DFT results

## bond scission of adsorbed CHOH that gives COH* and H* on iridium (211)
rev-vdW-DF2 results
length of the breaking C-H bond in the transition state: 1.28 Å
magnitude of the imaginary vibrational wavenumber at the saddle point, slab kept rigid: 202 1/cm
q_ads(TS), net Bader charge: -0.09 e
ZPVE correction to the forward barrier height: -0.09 eV